{"formula": "m-HfO2(-111) + 10.7 HCl nm⁻² (added to the bare surface)", "case": "recoil ejection of HCl from the surface, non-covalently held HCl, kicked as one body along the outward surface normal, Cl depth 2.95 Å from the topmost atom, 1.31 nm² cell, 0 K", "xc": "r²SCAN molecular dynamics", "remark": "not checked against measurements; may be off, as the trajectory didn't conserve energy well", "minimum recoil kinetic energy needed to escape the surface [eV]": 0.408, "ratio of the threshold recoil energy T_th to the fixed-atom removal energy E_rem": 1.02}
{"formula": "clean Al(100) + 12.6 F/nm²", "case": "recoil ejection of Al from the surface, kick along the outward normal to the Al atom, which has 6 Al-F and 2 Al-Al bonds to the surface and lies 1.16 Å below the highest atom, 1.27 nm² cell at 0 K", "xc": "r²SCAN molecular dynamics", "remark": "this method missed its lab check on differences between elements' cohesive energies; it probably has to squeeze past another atom", "minimum recoil kinetic energy needed to escape the surface [eV]": 12.8, "ratio of the threshold recoil energy T_th to the fixed-atom removal energy E_rem": 1.00}
{"formula": "initially clean TiN(100) with 8.4 O atoms added per nm²", "case": "recoil ejection of Ti from the surface, Ti kicked along the outward surface normal, bonded by 1 Ti-N and 4 Ti-O bonds, 0.25 Å beneath the topmost atom, 0.71 nm² supercell, T = 0 K", "xc": "r²SCAN molecular dynamics", "remark": "not checked against measurements; the free atom's calculated spin isn't the real one's", "minimum recoil kinetic energy needed to escape the surface [eV]": 19.1, "ratio of the threshold recoil energy T_th to the fixed-atom removal energy E_rem": 1.04}
{"formula": "amorphous SiO2 with 2.1 OSiMe3 and 2.1 OH per nm²", "case": "recoil ejection of Si(OH)2 from the surface, kick along the outward normal to the group Si(OH)2 as a whole, which has 2 Si-O bonds to the surface and whose Si lies 4.83 Å below the highest atom, 1.45 nm² cell at 0 K", "xc": "r²SCAN molecular dynamics", "remark": "not checked against measurements; may be off, as the trajectory didn't conserve energy well; it passes close to another atom; a learned potential made the glass; the threshold for a recoil of one of its atoms alone could be quite different", "recoil ejection threshold for Si leaving as SiO(OH)2 [eV]": 17.0}